Calculated properties

At the SevenNet-0 (machine-learned potential) level, MgZn4O5 [Cm, no. 8] shows a formation energy of -1.70 eV per atom.
At the DFT (PBEsol) level, NiTeSe [P3m1, no. 156] shows a formation energy of -0.30 eV per atom.